Calculated properties

According to rev-vdW-DF2//r2SCAN+rVV10, the reaction O-H* + AlMe2(OiPr) → O-AlMe(OiPr)* + CH4 (AlMe2(OiPr) = isopropoxodimethylaluminium) at a full inhibitor layer of aniline (bound by aniline + OH* → C6H6N* + H2O; 4.5 per nm²), less one molecule per cell, on amorphous Al$_2$O$_3$ with 7.2 OH/nm² (1.11 nm² supercell) (remark: not checked against measurements; an unconfirmed saddle; one patch of a glass that a learned potential made; other bonds change too; the slab has a lower form) has a transition-state energy (relative to the separated reactants) of -0.21 eV, an activation barrier (from the adsorbed state) of 0.61 eV and a shift of the transition-state energy by the inhibitor (inhibited less uninhibited surface, each at its best site) of 1.39 eV.

At the a mean-field microkinetic model on r2SCAN+rVV10//rev-vdW-DF2 (worse than guessing on published processes) level, Ru growth on Ru(10$\bar{1}$1) by thermal ALD, half-cycle A: RuO$_4$, half-cycle B: SiH$_4$ (doses: 10 Pa for 2 s then 100 Pa for 10 s, with 5 s purges) (remark: this model missed its lab check; no growth of Ru, with solid SiO2 favoured; that may be false, as this functional puts deposition too far uphill) shows a net Ru growth per cycle (100 °C) of 0.00 atoms/nm².

At the binary-encounter-Bethe (BEB) theory on Hartree-Fock orbitals with an ωB97M-V threshold level, gaseous CoCl2(NH3) (name: amminedichlorocobalt) (remark: not checked against measurements; Hartree-Fock's electronic state may differ from DFT's) shows an electron-impact ionization rate coefficient (Maxwellian electrons, kT = 2 eV) of 3.2e-16 m³/s, an electron-impact ionization rate coefficient (Maxwellian electrons, kT = 3 eV) of 2.7e-15 m³/s, an electron-impact ionization rate coefficient (Maxwellian electrons, kT = 5 eV) of 1.7e-14 m³/s and an electron-impact ionization rate coefficient (Maxwellian electrons, kT = 10 eV) of 8.7e-14 m³/s.

At the r2SCAN with semicore states level, an O atom (bonded to 1 In, 1 Ga and 2 Zn at 1.90 to 2.15 Å) in amorphous phase of InGaZnO$_4$ (3 K/ps quench) (non-defective cell, melt-quench realization 8) (remark: such values missed their lab check; a learned potential made the glass) shows a quadrupole coupling C_Q of ¹⁷O of 3.01 MHz.